{"formula": "a-InGaZnO4 at a low density of 5.53 g/cm³", "case": "O atom (bonded to 2 Ga and 1 Zn; 2.72 Å from the defect) at an O vacancy (charge 0; the missing O was bonded to 1 In, 2 Ga and 1 Zn; nearest metals Ga at 1.7 Å, Zn at 1.8 Å, In at 2.4 Å, Ga at 2.5 Å and Ga at 3.4 Å)", "xc": "r2SCAN", "remark": "such values missed their lab check; a learned potential made the glass", "nuclear quadrupole coupling constant C_Q of ¹⁷O [MHz]": 5.81, "η (EFG)": 0.36}